Calculated properties

Crystal & Symmetry & Functional & Result \\
\hline
NbRh2Ir & P4/mmm & r2SCAN & V_zz(Ir) -6.25 ×10²¹ V/m²; asymmetry parameter η of the Ir EFG tensor 0.00; magnitude of C_Q(Ir) 123 MHz; maximum iridium nuclear quadrupole resonance (NQR) frequency 61.7 MHz \\
IrMoPtTa & Pmmm & r2SCAN & V_zz(Pt) -5.46 ×10²¹ V/m²; asymmetry parameter η of the Pt EFG tensor 0.38 \\
AuF4 & Fdd2 & r2SCAN & V_zz(Au) 3.43 ×10²¹ V/m²; asymmetry parameter η of the Au EFG tensor 0.71; magnitude of C_Q(Au) 45.3 MHz; maximum gold nuclear quadrupole resonance (NQR) frequency 24.5 MHz \\
IrLa2Pt3Si4 & P-4m2 & r2SCAN & V_zz(Ir) -17.5 ×10²¹ V/m²; asymmetry parameter η of the Ir EFG tensor 0.00 \\